Computed values

Formula  Space group  Case  Functional  Remark  Highest optical phonon frequency at Γ [cm-1]
MgV2Cl6  C2/m  -  rVV10  not the ground state; without LO-TO splitting  312
CdZn<sub>3</sub>Se<sub>3</sub>Te  Pmm2  -  Stillinger-Weber (force field)  without LO-TO splitting  319
SrAgGe3  I4mm  -  PBEsol  without LO-TO splitting  210
mercury lead fluoride HgPbF<sub>6</sub>  R-3  -  r2SCAN  without LO-TO splitting  520
Cs<sub>2</sub>SiS<sub>3</sub>  C2/m  under uniaxial strain of -1.5% in the [010] direction  PBEsol  without LO-TO splitting  574
strontium vanadium oxide SrVO<sub>2</sub>  R-3m  -  CHGNet 0.3.0 (machine-learned potential)  not the ground state; without LO-TO splitting  379
zinc lead fluoride ZnPbF<sub>6</sub>  R-3  +3% uniaxial deformation along [1-100], cell otherwise fixed  HSE06  without LO-TO splitting  582
Ga4Se3S2  C2/m  -  r2SCAN  without LO-TO splitting  284
Ga<sub>3</sub>BP<sub>4</sub>  R3m  -  PET-MAD-S 1.6 (machine-learned potential)  without LO-TO splitting  718
intermetallic TaCo<sub>2</sub>In  Fm-3m  -  MACE-MPA-0 (machine-learned potential)  without LO-TO splitting  201
zirconium titanium nickel germanide ZrTiNi<sub>2</sub>Ge<sub>4</sub>  P4mm  under an applied pressure of 15 GPa  MACE-MPA-0 (machine-learned potential)  without LO-TO splitting  311
RaAuSF  P4/nmm  -  PBEsol  without LO-TO splitting  269